Computed values

formula & symmetry & system & theory & remark & result \\
\hline
Al(CH3)3Cl(a) + Rh(CO)2(a) → Al(CH3)2Cl(a) + Rh(CH3)(CO)2(a) on a Rh(100) surface & - & - & harmonic transition-state theory on rev-vdW-DF2 & this method missed its lab check on barriers; the path may rise further; a lower minimum lies just before the saddle; only an estimate, as no saddle converged; further bonds break past the saddle & log10(k_f/s⁻¹) at 200 °C, per site at unit coverages 8.8; log10(k_f/s⁻¹) at 300 °C, per site at unit coverages 9.4; log10(k_f/s⁻¹) at 400 °C, per site at unit coverages 9.8 \\
amorphous Si3N4 surface carrying 4.3 × 10¹⁴ NH2/cm² and 4.3 × 10¹⁴ NH/cm² & - & band of the C-H stretch of CH3 bonded to N (the 2nd highest in wavenumber of 3 such; one mode per cell) at the reacting site after the step N-H* + Hf(NMe2)4 → N-Hf(NMe2)3* + HNMe2, 1.2 nm² supercell & DFT-PBEsol & not checked against measurements; one small patch, and a learned potential made the glass; the product may have lower forms; rough, from few k-points & I_IR per cell (in-plane, x + y) 60 km/mol \\
cubic yttria & - & Ge substituting for Y paired with Zr substituting for Y, defect charge 0, sites: Y (6 × O at 2.28 Å) and Y (6 × O at 2.25–2.33 Å) & DFT-r2SCAN & such values missed their lab check & initial-state O 1s core-level binding-energy shift relative to the perfect crystal (single atom 1.6 Å from the defect center, lower value of the 2 inequivalent sites at that distance) -0.18 eV; O 1s BE shift vs. defect-free bulk in the initial-state approximation (single atom 1.6 Å from the defect centre, higher-valued of 2 environments at this distance) -0.05 eV; initial-state O 1s BE shift vs. pristine bulk (one atom, 2.6 Å from defect center) 0.39 eV; initial-state O 1s BE shift vs. pristine bulk (one atom, 3.0 Å from defect center) 0.07 eV; initial-state O 1s BE shift vs. pristine bulk (one atom, 3.1 Å from defect center) 0.19 eV; initial-state O 1s BE shift vs. pristine bulk (one atom, 3.3 Å from defect center) -0.62 eV \\
otherwise H-passivated Si(111) surface & - & reaction Si3H8(g) → SiH(SiH3)2* + H* (dissociative adsorption) at two neighbouring top atoms (bare Si and bare Si), surface cell area 1.15 nm² & r2SCAN+rVV10 & - & ΔE_ZPE of the intrinsic activation barrier (adsorbed state → TS) -0.05 eV; zero-point vibrational energy (ZPVE) correction to the TS energy, relative to the separated reactants -0.04 eV; ΔZPE_ads before reaction 0.01 eV; ZPE contribution to the overall reaction energy, from the separated reactants to the product 0.06 eV \\
IGZO & P2/m & Ga antisite on the Zn site paired with Li substituting for Zn, Ga and Zn ordered in rows, charge +1, spin 1/2, about C1 symmetry, nucleus: Ga with 5 O at 1.87 to 2.12 Å, 1.92 Å from the atom with the most spin & DFT-HSE06 & the isotropic part lacks core polarization & ⁶⁹Ga isotropic hyperfine coupling -81.5 MHz; ⁶⁹Ga anisotropic hyperfine parameter b (A∥ = a + 2b) -1.21 MHz \\
4H-SiC(1-100)/SiO2 interface structure & - & Si atom (bonded to 4 C at 1.84 to 1.93 Å; 2.1 Å from the defect's centre; 1.1 Å into the 4H-SiC from the interface) at interstitial H (charge -1; 1.7 Å into the 4H-SiC from the interface) in a stack & r2SCAN ΔSCF on HSE06 geometries & atoms' shifts narrowly missed their lab check; one small model of the interface; the frozen core made Si's shifts 12% too large in test molecules & ΔBE(Si 2p) vs. the interior average of defect-free 4H-SiC -0.49 eV \\
polar orthorhombic (Pca21) Hf0.25Zr0.75O2 with Y on 6.25% of the cation sites and compensating vacancies on 1.56% of the O sites & - & no applied stress, one quasirandom Zr23Hf7Y2O63 supercell, single-domain homogeneous reversal by way of the T phase (P4_2/nmc) & HSE06 on r2SCAN+rVV10 geometries & not checked against measurements & ferroelectric switching energy barrier 35.2 meV per formula unit \\
amorphous oxide of Ga and Zn in the atomic ratio 1:5 & - & Zn atom (bonded to 4 O; 2.55 Å from the defect) at interstitial H (charge +1; as a hydroxyl; nearest metals Zn at 2.5 Å, Zn at 2.6 Å, Zn at 2.6 Å, Zn at 2.7 Å and Zn at 2.7 Å) & DFT-r2SCAN & not checked against measurements; a learned potential made the glass; includes a lasting rearrangement of the glass; without the cell's charged background, about 0.2 eV higher per unit of positive charge; with the core hole its sign may differ & Zn 1s binding energy shift in the initial-state approximation, relative to the Zn mean in the pristine film 0.46 eV; initial-state Zn 1s core-level binding energy shift relative to the same atom in the defect-free structure 0.16 eV \\
hydroxylated ZnO(10-10) surface of wurtzite with 3.0 terminal OH, 3.0 bridging OH and 3.0 H2O molecules per nm² & - & O atom (in C5H7O2; bonded to C, and to Zn of the surface; one of 2 alike) of reacted acetylacetone (enol) (split into C5H7O2 (on Zn) and H (on O)), adsorbed at an areal density of 0.75/nm² & r2SCAN+rVV10 & other products may be lower & length of the O–C bond 1.26 Å; O–Zn bond length to the surface 2.16 Å; Δz above the uppermost heavy atom of the adsorbate-free surface 0.1 Å \\
(010) surface of NiSi (indexed in Pnma with b as the shortest axis), initially clean, following adsorption of 14.2 bromine atoms per nm² & - & surface unit cell of 1.13 nm² & RPBE//r2SCAN+rVV10 & a rebuilt layer, which a real surface needn't reach; the starting surface has a lower form & surface work function 4.48 eV; Δφ vs. the unmodified surface -0.07 eV \\
complex of NbH2Cl3 with AlH2Cl formed when NbHCl4 and AlH3 exchange ligands in the gas phase & - & calculated as a singlet & r2SCAN-D4//ωB97X-D3(BJ) & not checked against measurements & H(298 K) − ΣH(free reactants, 298 K) -158.6 kJ mol⁻¹ \\
amorphous oxide of In and Zn in the atomic ratio 1:1 & - & In atom (bonded to 4 O; to 5 O without the defect; 2.40 Å from the defect) at an O vacancy holding one H (charge -1; as H on metal; the missing O was bonded to 1 In and 2 Zn; nearest metals Zn at 1.8 Å, In at 2.4 Å, Zn at 2.4 Å, In at 3.4 Å and Zn at 3.7 Å) & LAK on r2SCAN geometries & such values missed their lab check, which had only other elements; a learned potential made the glass; it may ionize in a larger cell; metals trap two of the electrons, and in HSE06 such forms are almost never as stable as charge +1 & ¹¹⁵In C_Q 302 MHz \\
elementary step Ni(CH2CHCH2)2* → Ni(CH2CHCH2)(CH2CHCH)* + H* on NiAl(110) (Al/Ni termination, CH3 precoverage 6.4 nm⁻²) & - & 0.94 nm² surface supercell & harmonic transition-state theory on r2SCAN+rVV10//rev-vdW-DF2 & the same calculation in rev-vdW-DF2 missed its lab check on clean surfaces' barriers; the barrier may be far too high, as the path may not begin at the reactant's lowest pose; may be too fast, as any rise to the separated fragments isn't counted & log₁₀ of the forward rate constant k_f (s⁻¹) at 200 °C 0.9; log₁₀ of the forward rate constant k_f (s⁻¹) at 300 °C 2.8; log₁₀ of the forward rate constant k_f (s⁻¹) at 400 °C 4.1; log₁₀ of the reaction probability per gas-surface collision at 300 °C, without blocking by the layer -8.6 \\
[WO(C3H2O4)(OH)(H2O)2] in aqueous solution & - & distorted octahedral, doublet, ligand bound by 2 carboxyl O; ligand, in any protonation state: malonate & B3LYP-D4/C-PCM with no outer waters & - & W–O(carboxy) bond length, shortest 2.005 Å; greatest interatomic distance between tungsten and a carboxyl oxygen bonded to it 2.051 Å; W–O bond length for the oxo ligand 1.712 Å; d(W–OH) 1.949 Å; distance from W to the nearest coordinated water oxygen 2.142 Å; maximum W–O(water) bond length 2.342 Å \\
cyclo[CH2CH2CH2CHCH]* → cyclo[CH2CH2CHCHCH]* + H* step on C54-TiSi2(131) (Si/Ti termination, axes a < b < c) & - & - & harmonic transition-state theory on rev-vdW-DF2 & this method missed its lab check on barriers & log₁₀ of the forward rate constant k_f (s⁻¹) at 200 °C 8.6; log₁₀ of the forward rate constant k_f (s⁻¹) at 300 °C 9.4; log₁₀ of the forward rate constant k_f (s⁻¹) at 400 °C 10.0; log10(k_rev/s⁻¹) at 300 °C, per site at unit coverages 10.5; log10 γ at 300 °C, γ = reaction probability per gas-surface collision 0.0 \\
amorphous SiO2 with 4.1 F per nm² & - & etch step (*O)3SiF + CF4(g) → (*O)2SiF2 + *OCF3 (CF4 breaking the Si-O back bond), at the Si that starts bonded to F at 1.56, O at 1.61, O at 1.62 and O at 1.64 Å, whose 1.64 Å bond breaks, 1.45 nm² cell & transition-state theory on HSE06-D3(BJ)//r2SCAN+rVV10 & r2SCAN+rVV10 missed its lab check on barriers; one patch of a glass that a learned potential made; one site of one small amorphous model; the surface is metastable, as it has a lower form & decadic logarithm of the barrier-crossing frequency per vacant site in s⁻¹ from the gas at 1 Torr and 25 °C -56.6; decadic logarithm of the barrier-crossing frequency per vacant site in s⁻¹ from the gas at 1 Torr and 250 °C -31.4; decadic logarithm of the barrier-crossing frequency per vacant site in s⁻¹ from the gas at 1 Torr and 600 °C -17.8; log₁₀ of the surface reaction rate constant k (s⁻¹) from the adsorbed state at 25 °C -49.7; log₁₀ of the surface reaction rate constant k (s⁻¹) from the adsorbed state at 250 °C -23.3 \\
α-gallium nitride & - & As substituting for N paired with a N self-interstitial, total magnetization (μB): 1 for q = +2, 0 for q = +1 & DFT-r2SCAN & it has rearranged away from the named sites; one charge is never the lowest (negative U); the pair isn't bound at some charges & mass-weighted displacement ΔQ between charge states +2 and +1 1.90 amu^½ Å; largest atomic displacement between the +2 and +1 charge states 0.13 Å \\
free-standing TiO2(110) (α-PbO2-type parent phase, Pbcn, No. 60, thickness of 4 cation layers) & - & Miller indices referred to a 4.5 × 5.5 × 4.9 Å cell, 2 H2O adsorbed per 35 Å² surface cell on each side & LDA on r2SCAN+rVV10 geometries & the same calculation in r2SCAN+rVV10 missed its lab check & surface formation energy (mean of both faces, relative to the crystal and free H2O at 0 K) -0.41 J/m²; [E(slab + n H2O) − E(bare slab) − n E(H2O)]/n -1.731 eV \\
amorphous In-Zn oxide (In:Zn = 2:1) & - & In atom (bonded to 5 O; 2.74 Å from the defect) at interstitial H (charge -1; as a hydroxyl; nearest metals Zn at 2.1 Å, Zn at 2.4 Å, In at 2.7 Å, In at 2.8 Å and In at 2.9 Å) & DFT-r2SCAN & not checked against measurements; a learned potential made the glass; it may ionize in a larger cell; metals trap two of the electrons, and in HSE06 such forms are almost never as stable as charge +1; without the cell's charged background, about 0.2 eV higher per unit of positive charge; with the core hole its sign may differ & In 1s binding energy shift in the initial-state approximation, relative to the In mean in the pristine film -0.09 eV; initial-state In 1s core-level binding energy shift relative to the same atom in the defect-free structure 0.21 eV \\
lone Al adatom on an Ti-doped Al(111) surface (1/4 of top-layer sites substituted) & - & - & RPBE & not checked against measurements; the added element's arrangement is assumed & lowest hopping diffusion barrier 0.072 eV \\
amorphous oxide of In and Zn in the atomic ratio 1:5 & - & Zn atom (bonded to 4 O; 2.44 Å from the defect) at an O vacancy holding two H (charge 0; as two H on metals; the missing O was bonded to 4 Zn; nearest metals Zn at 1.9 Å, Zn at 1.9 Å, Zn at 2.3 Å, Zn at 2.4 Å and Zn at 3.1 Å) & LAK on r2SCAN geometries & such values missed their lab check; a learned potential made the glass & C_Q (e²qQ/h) of ⁶⁷Zn 27.1 MHz \\
amorphous multicomponent oxide with In, Ga and Zn cations in a mole ratio of 3:1:2 & - & O atom (bonded to 2 In, 1 Ga and 1 Zn; 3.71 Å from the defect) at an O vacancy with one H 2.3 Å away (charge -1; as H on metal; the missing O was bonded to 3 In and 1 Ga; the metals nearest to the vacant site are Ga at 1.8 Å, In at 2.1 Å, In at 2.3 Å, In at 2.7 Å and Zn at 3.0 Å) & LAK on r2SCAN geometries & such values missed their lab check; a learned potential made the glass; the structure isn't a minimum in HSE06; it may ionize in a larger cell; metals trap two of the electrons, and in HSE06 such forms are almost never as stable as charge +1 & C_Q(¹⁷O) -3.05 MHz \\
amorphous multicomponent oxide with In, Ga and Zn cations in a mole ratio of 10:1:1 & - & O atom (bonded to 4 In; 2.90 Å from the defect) at two interstitial H from a split H2 (charge 0; as one H on metal and a hydroxyl; the metals nearest to either H are In at 1.9 Å, In at 2.0 Å, In at 2.5 Å, In at 2.6 Å and In at 2.7 Å) & HSE06 on r2SCAN geometries & such values missed their lab check; a learned potential made the glass & C_Q(¹⁷O) 3.84 MHz \\
TS of the ligand exchange RhF6(g) + Ga(CH3)3(g) → Rh(CH3)F5(g) + Ga(CH3)2F(g) & - & quartet path, step 1 of 2 & ωB97X-D3(BJ) & - & imaginary-mode wavenumber (magnitude) 84 cm^-1; bond length d_F–Ga of the additional bond between the two reacting species 2.11 Å; F–Ga Mayer BO (additional inter-reactant bond) 0.26; Hirshfeld fragment charge (first reactant) -0.36 e; excess of spin-up over spin-down electrons on the first reactant's atoms 2.01 \\
the gas-phase protolysis Ti(NH2)2CpCl + NH3 → Ti(NH2)3Cp + HCl & - & - & r2SCAN-D4//ωB97X-D3(BJ) & the same calculation in ωB97M-V missed its lab check on transition metals' reaction enthalpies & heat of reaction ΔH at 298 K 101.7 kJ mol⁻¹ \\
OH adsorbed on Ru/Si-terminated CsCl-type RuSi(110) precovered with 12.3 Si per nm² & - & 0.97 nm² surface supercell & optB88-vdW//rev-vdW-DF2 & the same calculation in rev-vdW-DF2 missed its lab check on clean surfaces & formation energy relative to H2O(g) and H2(g) -0.96 eV; ΔE_ads relative to the clean surface (positive = weaker adsorption) -0.37 eV \\
clean Ge(001)-2×1 & - & band of the antisymmetric B-H stretch of BH2 bonded to two Ge (one mode per cell) at the reacting site after the step BH3(g) → BH2* + H* (at the two atoms of one dimer (bare Ge and bare Ge)), 2.6 nm² cell & rev-vdW-DF2 & other bonds also changed, which the equation doesn't show; the product may have lower forms & ω_harm 2513 cm^-1 \\
monoclinic hafnia & P21/c & Sn substituting for Hf paired with an O self-interstitial, charge +1, spin 1/2, about C1 symmetry, nucleus: O with 1 Sn at 2.05 Å and 2 Hf at 2.07 to 2.15 Å, 3.3 Å from the atom with the most spin & DFT-HSE06 & - & PAW-sphere p spin population of the atom 0.010 electrons \\
gaseous LaH(NMe2)2 & - & name: bis(dimethylamido)hydridolanthanum & binary-encounter-Bethe (BEB) theory on Hartree-Fock orbitals with an ωB97M-V threshold & not checked against measurements & peak electron-impact total ionization cross section (TICS) 22.0 Å²; peak position of the electron-impact ionization cross section 72 eV \\
amorphous oxide of Ga and Zn in the atomic ratio 1:1 & - & O atom (bonded to 2 Ga and 1 Zn at 1.85 to 1.98 Å), non-defective cell, melt-quench realization 7 & LAK on r2SCAN geometries & such values missed their lab check; a learned potential made the glass & C_Q(¹⁷O) 5.28 MHz \\
a-HfO2/a-Al2O3 stack & - & Al atom (bonded to 5 O at 1.80 to 2.00 Å; 2.6 Å from the defect's centre; 3.3 Å into the amorphous Al2O3 from the interface) at an O vacancy (charge +2; 3.1 Å into the amorphous Al2O3 from the interface) in a stack & HSE06 ΔSCF & atoms' shifts narrowly missed their lab check; one small model of the interface; atoms move off their sites; the defect has rebonded away from its first site; the frozen core made Al's shifts 12% off in test molecules & core-level shift (CLS) of Al 2p from its mean binding energy inside the pristine (defect-free) amorphous Al2O3 1.19 eV \\
the gas-phase protolysis Pt(MeCp)(CH3)Cl2 + HCl → Pt(MeCp)Cl3 + CH4 & - & - & ωB97M-V//ωB97X-D3(BJ) & this method missed its lab check on transition metals' reaction enthalpies & heat of reaction ΔH at 298 K -17.4 kJ mol⁻¹; reaction free energy ΔG at 100 °C and 1 bar -14.5 kJ mol⁻¹; reaction free energy ΔG at 200 °C and 1 bar -13.5 kJ mol⁻¹; reaction free energy ΔG at 300 °C and 1 bar -12.3 kJ mol⁻¹; reaction free energy ΔG at 400 °C and 1 bar -10.9 kJ mol⁻¹ \\